Task: estimate the r²SCAN+rVV10 result for the (110) facet of magnesium mercury selenide Mg3HgSe4 [No. 215] (outermost layer MgHgSe2, subsurface Mg2Se2, from the bulk band edges).
Answer: conduction band minimum below the vacuum level 4.65 eV